First-principles data

When a surface Ta atom (bonded to 6 O; 2.8 Å below the surface's top heavy atom; one of 3 alike) of a-Ta2O5 (4.7 OH/nm²) is calculated with r2SCAN+rVV10 (remark: one small patch, and a learned potential made the glass; the surface is metastable, as it has a lower form), the shortest bond length Ta-O is 1.89 Å and the longest bond length Ta-O is 2.10 Å.